Simulation summary

OH-terminated amorphous SiO₂ (4.1 OH nm⁻²), band of the N-C stretch of CH3 bonded to N (mixed with the N-C stretch of CH2 bonded to C and N; C-C stretch of CH3 bonded to C; the 2nd highest in wavenumber of 3 such; 2 modes per cell) at the reacting site after the step O-H* + Hf(NEtMe)4 → O-Hf(NEtMe)3* + HNEtMe, computational cell 1.5 nm² in area
functional: r2SCAN+rVV10
remark: such values missed their lab check in r2SCAN+rVV10; one small patch, and a learned potential made the glass; the product may have lower forms
harmonic wavenumber of the band's lowest mode: 1125 cm-1
harmonic wavenumber of the band's highest mode: 1138 cm-1

amorphous Si3N4 with 4.3 NH2 and 4.3 NH per nm², band of the rock of CH3 bonded to N (the 3rd highest in wavenumber of 4 such; 3 modes per cell) at the reacting site after the step N-H* + Hf(NMe2)4 → N-Hf(NMe2)3* + HNMe2, 1.2 nm² cell
functional: r2SCAN+rVV10
remark: such values missed their lab check in r2SCAN+rVV10; one small patch, and a learned potential made the glass; the product may have lower forms
harmonic wavenumber of the band's lowest mode: 1147 cm-1
harmonic wavenumber of the band's highest mode: 1163 cm-1

OH-terminated amorphous InGaZnO₄ (6.9 OH nm⁻²), band of the antisymmetric Si-Cl stretch of Cl bonded to Si (2 modes per cell) at the reacting site after the step O-Si(SiCl3)Cl2* + H2O → O-Si(SiCl3)Cl(OH)* + HCl (earlier: Si2Cl6 binds at O-H and loses Cl as HCl; SiCl3 = trichlorosilyl), computational cell 1.2 nm² in area
functional: r2SCAN+rVV10
remark: such values missed their lab check in r2SCAN+rVV10; one small patch, and a learned potential made the glass; the product may have lower forms
harmonic wavenumber of the band's lowest mode: 560 cm-1
harmonic wavenumber of the band's highest mode: 587 cm-1
harmonic wavenumber (as seen by a field normal to the surface): 585 cm-1
harmonic wavenumber (as seen by a field parallel to the surface): 575 cm-1

hydroxylated monoclinic HfO2(-111), with 2.3 terminal OH and 2.3 bridging OH per nm², band of the wag of CH2 bonded to Al and C (mixed with the rock of CH3 bonded to C; 2 modes per cell) at the reacting site after the step O-H* + AlEt3 → O-AlEt2* + C2H6, 1.3 nm² cell
functional: r2SCAN+rVV10
remark: such values missed their lab check in r2SCAN+rVV10; the product may have lower forms
harmonic wavenumber of the band's lowest mode: 1209 cm-1
harmonic wavenumber of the band's highest mode: 1214 cm-1

otherwise H-covered Si(001)-2×1, band of the bend of GeH bonded to Ge and two Si (2 modes per cell) at the reacting site before the step Br* + H* → HBr(g) (at the two atoms of one dimer (Ge-Br and Ge-H)), 2.4 nm² cell
functional: r2SCAN+rVV10
harmonic wavenumber of the band's lowest mode: 544 cm-1
harmonic wavenumber of the band's highest mode: 570 cm-1

bare Al(111), band of the symmetric C-H stretch of CH3 bonded to N (2 modes per cell) at the reacting site after the step SiMe3* → SiMe2* + Me* (earlier: SiMe3(NMe2) dissociates at its bond to NMe2), 1.1 nm² cell
functional: r2SCAN+rVV10
remark: such values missed their lab check in r2SCAN+rVV10; the product may have lower forms
harmonic wavenumber of the band's lowest mode: 2969 cm-1
harmonic wavenumber of the band's highest mode: 2973 cm-1

adsorbate-free Ir(111), band of the skeletal bend at CH bonded to two C and Ru (mixed with the bend of CH bonded to two C and Ir; skeletal bend at Ru bonded to five C and three Ir; the higher in wavenumber of 2 such; 2 modes per cell) at the reacting site after the step RuCp2 → Ru(C5H5)* + C5H5*, computational cell 1.0 nm² in area
functional: r2SCAN+rVV10
remark: such values missed their lab check in r2SCAN+rVV10; the product may have lower forms
harmonic wavenumber of the band's lowest mode: 824 cm-1
harmonic wavenumber of the band's highest mode: 829 cm-1

p(2×2) asymmetric-dimer phase of bare Ge(100), band of the umbrella of CH3 bonded to C (mixed with the wag of CH2 bonded to C and N; 4 modes per cell) at the reacting site after the step Hf(NEtMe)4 → Hf(NEtMe)3* + NEtMe*, computational cell 1.3 nm² in area
functional: r2SCAN+rVV10
remark: the product may have lower forms
harmonic wavenumber of the band's lowest mode: 1360 cm-1
harmonic wavenumber of the band's highest mode: 1400 cm-1

fluorinated rutile GeO2(110), with 5.6 terminal F and 5.6 bridging F per nm², band of the symmetric Ge-F stretch of F bonded to two Ge (6 modes per cell), computational cell 1.1 nm² in area
functional: r2SCAN+rVV10
remark: such values missed their lab check in r2SCAN+rVV10
harmonic wavenumber of the band's lowest mode: 509 cm-1
harmonic wavenumber of the band's highest mode: 541 cm-1